First-principles data

BaAg<sub>3</sub>Te<sub>3</sub> in P6<sub>3</sub>/m was studied in DFT (r2SCAN), where its E<sub>f</sub> equals -0.6 eV atom⁻¹.

Within r2SCAN+rVV10, Cs<sub>2</sub>SnAs<sub>2</sub>Se<sub>9</sub> in P2<sub>1</sub> is found to have an E<sub>f</sub> of -0.5 eV atom⁻¹.

Within r2SCAN0, Cs<sub>24</sub>Pr<sub>7</sub>WO<sub>24</sub> in Cm is found to have an E<sub>f</sub> of -1.9 eV atom⁻¹.

NaGeSbO<sub>5</sub> in C2/c was studied in hybrid DFT (HSE06), where its E<sub>f</sub> equals -1.7 eV atom⁻¹.

Hf<sub>2</sub>SnN MAX phase was studied in r2SCANh, where its E<sub>f</sub> equals -1.1 eV atom⁻¹.

Within DFT (r2SCAN), Sr2CaRh in Pnma is found to have an E<sub>f</sub> of -0.2 eV atom⁻¹.

SrCd<sub>3</sub>O<sub>4</sub> in Cmmm was studied in hybrid DFT (HSE06), where its E<sub>f</sub> equals -1.4 eV atom⁻¹.

Zr<sub>3</sub>O<sub>4</sub>Te<sub>2</sub> in I4/mmm was studied in DFT (r2SCAN), where its E<sub>f</sub> equals -2.8 eV atom⁻¹.

Within DFT (r2SCAN), WCoB in Pnma is found to have an E<sub>f</sub> of -0.4 eV atom⁻¹.

Within DFT (PBEsol), PtGe2 in Pnnm is found to have an E<sub>f</sub> of -0.4 eV atom⁻¹.

Ga<sub>8</sub>AsP<sub>7</sub>Se<sub>32</sub> in I222 was studied in optB86b-vdW, where its E<sub>f</sub> equals -0.2 eV atom⁻¹.

Within HSEsol, BiInO4 in Cmmm is found to have an E<sub>f</sub> of -1.2 eV atom⁻¹.

Zr5Ti7O24 in Pc was studied in r2SCAN+rVV10, where its E<sub>f</sub> equals -3.5 eV atom⁻¹.

Within r2SCAN+U, Sr<sub>15</sub>Cu<sub>8</sub>ZnIr<sub>8</sub>O<sub>48</sub> in P1 is found to have an E<sub>f</sub> of -1.8 eV atom⁻¹.

Within DFT (r2SCAN), YZr<sub>5</sub>N<sub>4</sub> in C2/m is found to have an E<sub>f</sub> of -1.5 eV atom⁻¹.

MgTiN<sub>2</sub> in I4<sub>1</sub>/amd was studied in DFT (r2SCAN), where its E<sub>f</sub> equals -1.5 eV atom⁻¹.

RbO<sub>3</sub> in P2<sub>1</sub> was studied in DFT (r2SCAN), where its E<sub>f</sub> equals -0.7 eV atom⁻¹.

InAsO<sub>3</sub> in R3m was studied in DFT (r2SCAN), where its E<sub>f</sub> equals -1.5 eV atom⁻¹.

Within DFT (r2SCAN), InAlP2 in P-4m2 is found to have an E<sub>f</sub> of -0.5 eV atom⁻¹.

Within DFT (r2SCAN), Fe2Co4GaSi in P4/mmm is found to have an E<sub>f</sub> of -0.3 eV atom⁻¹.

Ga15Sn8IrO32 in P1 was studied in DFT (r2SCAN), where its E<sub>f</sub> equals -1.7 eV atom⁻¹.

V<sub>3</sub>Mn<sub>3</sub>Si<sub>2</sub> in R32 was studied in DFT (r2SCAN), where its E<sub>f</sub> equals -0.4 eV atom⁻¹.

Mg<sub>3</sub>Ta<sub>4</sub>O<sub>12</sub>F<sub>2</sub> in R-3m was studied in DFT (r2SCAN), where its E<sub>f</sub> equals -3.0 eV atom⁻¹.

Within B3LYP, Zn<sub>16</sub>Ga<sub>8</sub>AsO<sub>16</sub>N<sub>7</sub> in Pm is found to have an E<sub>f</sub> of -1.2 eV atom⁻¹.